Simulation summary

reaction Ni(tmeda)Cl2(g) + CH3CH(CH3)OH(g) → Ni(s) + tmeda(g) + CH3C(CH3)O(g) + 2 HCl(g), tmeda: tetramethylethylenediamine by rev-vdW-DF2 (remark: this method missed its lab check, putting depositions too far uphill) -> ΔE_elec of reaction 1.38 eV, free energy of reaction, ΔG_r, at 200 °C and a partial pressure of 1 bar for each gas -0.55 eV, free energy of reaction, ΔG_r, at 300 °C and a partial pressure of 1 bar for each gas -0.88 eV, free energy of reaction, ΔG_r, at 400 °C and a partial pressure of 1 bar for each gas -1.22 eV
the reaction WF6(g) + 3 HCHO(g) → W(s) + 3 CO(g) + 6 HF(g) by rev-vdW-DF2 (remark: this method missed its lab check, putting depositions too far uphill) -> ΔE_elec of reaction 4.00 eV, free energy of reaction, ΔG_r, at 200 °C and a partial pressure of 1 bar for each gas 0.49 eV, free energy of reaction, ΔG_r, at 300 °C and a partial pressure of 1 bar for each gas -0.20 eV, free energy of reaction, ΔG_r, at 400 °C and a partial pressure of 1 bar for each gas -0.90 eV
the reaction Ti(C6H6)2(g) + 2 SiHCl3(g) + 20 H2(g) → TiSi2(s) + 12 CH4(g) + 6 HCl(g) by RPBE//rev-vdW-DF2 (remark: this method missed its lab check, putting depositions too far uphill) -> ΔE_elec of reaction -11.73 eV, free energy of reaction, ΔG_r, at 200 °C and a partial pressure of 1 bar for each gas -7.00 eV, free energy of reaction, ΔG_r, at 300 °C and a partial pressure of 1 bar for each gas -6.58 eV, free energy of reaction, ΔG_r, at 400 °C and a partial pressure of 1 bar for each gas -6.11 eV
reaction MoH2Cp2(g) + 2/3 CH3OH(g) → Mo(s) + 10/3 CH3CCH(g) + 2/3 HCHO(g) by RPBE//rev-vdW-DF2 (remark: this method missed its lab check, putting depositions too far uphill) -> ΔE_elec of reaction 4.16 eV, free energy of reaction, ΔG_r, at 200 °C and a partial pressure of 1 bar for each gas 1.77 eV, free energy of reaction, ΔG_r, at 300 °C and a partial pressure of 1 bar for each gas 1.30 eV, free energy of reaction, ΔG_r, at 400 °C and a partial pressure of 1 bar for each gas 0.84 eV
reaction Cu(P(CH3)3)Cp(g) + 1/2 HCHO(g) → Cu(s) + CpH(g) + P(CH3)3(g) + 1/2 CO(g) by RPBE//rev-vdW-DF2 (remark: this method missed its lab check, putting depositions too far uphill) -> ΔE_elec of reaction -0.19 eV, free energy of reaction, ΔG_r, at 200 °C and a partial pressure of 1 bar for each gas -0.88 eV, free energy of reaction, ΔG_r, at 300 °C and a partial pressure of 1 bar for each gas -1.01 eV, free energy of reaction, ΔG_r, at 400 °C and a partial pressure of 1 bar for each gas -1.13 eV